Calculated properties

## Al-Sc compound Al3Sc (Pm-3m, no. 221), Br at a vacancy trap on the Sc sublattice, Br coordinated by 12 Al, vacancy formation energy included, Br from HBr releasing H2, removed Sc referenced to elemental Sc
r2SCAN results
remark: not checked against measurements
solution energy (without zero-point energy): 4.88 eV
solution energy (with zero-point energy): 4.88 eV

## Al-Re compound Al6Re (Cmcm, no. 63), N–vacancy complex (N_i–V_Re)
r2SCAN results
remark: not checked against measurements
formation energy relative to that of N's most stable site (extreme Al-rich limit, where a native defect costs no energy): 0.00 eV
formation energy relative to that of N's most stable site (extreme Re-rich limit, where a native defect costs no energy): 2.62 eV
formation energy relative to that of N's most stable site (chemical potentials midway between their two extremes): 1.28 eV

## SiH3(NiPr2) adsorbate on the clean (110) face of rutile-structured TiO2, not dissociated, surface concentration 0.87E14 cm-2
rev-vdW-DF2//r²SCAN+rVV10 results
remark: not checked against measurements; depends on the slab's thickness; at best metastable, as a reacted form is lower in r2SCAN+rVV10
adsorption energy (negative if bound): -0.88 eV

## β-Ga2O3, Cl–Li complex (ClO–LiGa), charge 0, spin 1/2, on the Ga site with 4 O at a mean 1.84 Å and the O site with 3 Ga at a mean 1.91 Å, about C1 symmetry, nucleus: Cl with 1 Li at 2.27 Å and 2 Ga at 2.33 to 2.35 Å, part of the defect, 3.01 Å from the atom with the most spin
HSE06 results
quadrupole coupling eQVzz/h of ³⁵Cl: 16.8 MHz
field-gradient asymmetry η: 0.25
net spin on the atom (in its Voronoi cell): 0.011 electrons
net p spin on the atom (in its PAW sphere): 0.010 electrons